Computed values

[HSE06] an O vacancy with added H near the interface of Al-doped HfO2/SiO2 on Si(001), 0.5 Å into the amorphous SiO2 from interface 2, the first interface of SiO2 with HfO2 (remark: one site in one model; the passivant doesn't stay bonded at the defect; includes a wider rearrangement of the stack; this method missed its lab check): transition level above valence band of Si (+1/-1) = 0.67 eV